DFT results

| Formula | Symmetry | System | Method | Remark | Result |
|---|---|---|---|---|---|
| aqueous cleavage of the Ge-O bond of Ge(GeH3)3-OGeH3 (a cluster model of germanium's native oxide) by OH⁻ | - | 3 additional explicit H₂O, etchant at 1 mol L⁻¹, associative reaction path | r2SCAN-D4/SMD//B3LYP-D4 | this method missed its lab check; no saddle was found, so a constrained structure stands in for it | Gibbs energy of the second transition state relative to the separated reactants (Ge-O breaks, 25 °C) 34.1 kJ/mol |
| the gas-phase dissociation n-C3F7OCF=CF2 → CF2OCFCF2 + C2F5 | - | parent molecule: perfluoro(propyl vinyl ether) | PBE0-D3(BJ)//ωB97X-D3(BJ) | not checked against measurements | bond dissociation energy at 0 K 3.59 eV |
| Hf0.5Zr0.5O2/SiO2 on Si(001) | - | mean line of the regular O atoms inside the amorphous Hf0.5Zr0.5O2 in a stack | r2SCAN ΔSCF on HSE06 geometries | one small model of the interface; includes this model's interface dipole | core-level O 1s binding energy (from the valence band maximum of Si, calibrated to one measured line) 530.77 eV |
| gas-phase reaction GeH3Cl → GeH2 + HCl | - | - | r2SCAN-D4//PBE0-D3(BJ) | not checked against measurements | reaction enthalpy at 298 K 228.9 kJ/mol |
| the reaction cyclo[CH(SiH)CHCHCHCH]* → cyclo[CH(Si)CHCHCHCH]* + H* on Ni-terminated δ-Ni2Si(100) (axes b < a < c) | - | - | harmonic transition-state theory on optB88-vdW//rev-vdW-DF2 | the same calculation in rev-vdW-DF2 missed its lab check on barriers | log10 of the forward rate constant in s⁻¹ (200 °C) 12.9; log10 of the forward rate constant in s⁻¹ (300 °C) 13.0; log10 of the forward rate constant in s⁻¹ (400 °C) 13.1; log10 of the backward rate constant in s⁻¹ (300 °C, per site at unit coverages) 11.5 |
| otherwise H-passivated Si(110) surface | - | reaction Ge2H5* → GeH* + GeH4(g) (elimination from an adsorbed fragment; the group's GeH3 leaves with one of its own H atoms) at two bonded surface atoms (Ge-Ge2H5 and Ge-H), 1.25 nm² surface cell | rev-vdW-DF2//r2SCAN+rVV10 | not checked against measurements; the products lie above the transition state; the saddle covers only part of the step | activation barrier 1.26 eV; overall barrier (largest rise from any state to a later one, desorption included) 1.32 eV |
| I-atom loss on electron ionization of gaseous HfOI (products: HfO⁺ + I + 2 e⁻) | - | - | r2SCAN-D4//ωB97X-D3(BJ) | not checked against measurements | thermochemical threshold energy at 0 K 10.88 eV |
| a-SiO$_2$ slab with 4.1 surface OH per nm² | - | MoCl5 adsorbed on a full inhibitor layer of acetic acid (bound by AcOH + OH* → C2H3O2* + H2O; 3.4 per nm²), 1.45 nm² supercell | transition-state theory on HSE06-D3(BJ)//r2SCAN+rVV10 | not checked against measurements; one patch of a glass that a learned potential made; the slab has a lower form; with estimated vibrations | Arrhenius activation energy of molecular desorption (400 °C) 1.10 eV; log10 of the rate constant of molecular desorption in s⁻¹ (250 °C) 6.9; log10 of the rate constant of molecular desorption in s⁻¹ (400 °C) 9.3; log10 of the rate constant of molecular desorption in s⁻¹ (550 °C) 10.8 |
| amorphous Al$_2$O$_3$ surface with OH at an areal density of 7.2 nm⁻² | - | Br atom (no bond to the surface; accepting 3 H bonds from O) of reacted HBr (split into Br (with no bond to the surface) and H (on O)), surface coverage 0.90 nm⁻² | r2SCAN ΔSCF on r2SCAN+rVV10 geometries | its lab check passed, but had no case like this; one small patch, and a learned potential made the glass; the surface is metastable, as it has a lower form; other products may be lower | core-level Br 3d5/2 binding energy (from the vacuum level of the adsorbate-free surface, calibrated to one measured line) 73.51 eV |
| a single Cu adatom on Mo(110) with Ge in a quarter of its top layer | - | - | transition-state theory on r2SCAN+rVV10 | not checked against measurements; the added element's arrangement is assumed | rate per path of hopping in the easiest direction (25 °C) 31000 s⁻¹; rate per path of hopping in the easiest direction (100 °C) 1.1e+06 s⁻¹; rate per path of hopping in the easiest direction (250 °C) 6.5e+07 s⁻¹; rate per path of hopping in the easiest direction (400 °C) 6.2e+08 s⁻¹ |
| wurtzite GaN with 12.5% Zn and 12.5% Si on the cation sublattice | - | fully relaxed, single Ga$_{36}$Zn$_6$Si$_6$N$_{48}$ SQS | LDA | not checked against measurements | electromechanical coupling kt² 1.5 % |
| an isolated pair of neutral Mg and Xe atoms | - | lowest electronic state found, head-on collision, by centre-of-mass energy | scalar-relativistic ωB97M-V | not checked against measurements | distance of closest approach (at 1000 eV) 0.539 Å; distance of closest approach (at 3000 eV) 0.3606 Å |
| gas-phase reaction MoOF4 + cyclo[NHSiH2NHSiH2] → Mo(cyclo[NSiH2NHSiH2])(OH)F4 | - | second reactant: a molecular model of a silazane ring of two Si; surface modeled: silicon nitride | CCSD(T)//ωB97X-D3(BJ) (ωB97X-V for some structures) | not checked against measurements; a structure keeps a stray imaginary mode | reaction enthalpy at 298 K 39.3 kJ/mol |
| bixbyite In2O3 | Ia-3 | N on O's site, charge +3, 2 unpaired electrons, N relaxed off the site | r²SCAN | - | displacement of N from the lattice site 0.90 Å |
| niobium metal (Nb) | Im$\bar{3}$m | self-supporting film (orientation (100), thickness 1.83 nm), number of atomic layers: 11, T: 300 K, transport axis: [001] | PBEsol on rescaled r2SCAN geometries | not checked against measurements | ballistic conductance per width (Fermi level shifted by -0.2 eV) 36.8 G₀/nm; ballistic conductance per width (Fermi level shifted by -0.1 eV) 34.0 G₀/nm; ballistic conductance per width (Fermi level shifted by +0.1 eV) 25.0 G₀/nm; ballistic conductance per width (Fermi level shifted by +0.2 eV) 22.7 G₀/nm |
| cobalt metal (Co) | P6$_3$/mmc | cleavage along a (0001) plane doped with Be at Co sites, 4.78 Be atoms/nm² (1 per 4 primitive surface cells), charge-neutral supercell, cleaved between atomic layers 1.98 Å apart | GGA-PBEsol | - | largest atomic magnetic moment (at a rigid opening of 0.25 Å) 1.66 μB; largest atomic magnetic moment (at a rigid opening of 0.45 Å) 1.70 μB; largest atomic magnetic moment (at a rigid opening of 0.55 Å) 1.72 μB; largest atomic magnetic moment (at a rigid opening of 0.65 Å) 1.73 μB; largest atomic magnetic moment (at a rigid opening of 0.9 Å) 1.75 μB; largest atomic magnetic moment (at a rigid opening of 1.4 Å) 1.77 μB |